DFT results

polar orthorhombic (Pca21) ZrO2, (111) film at -3% biaxial strain / r2SCAN+rVV10 / effective coordination number of Zr 6.7 / mean bond length of Zr 2.124 Å / effective coordination number of O 3.4 / mean bond length of O 2.123 Å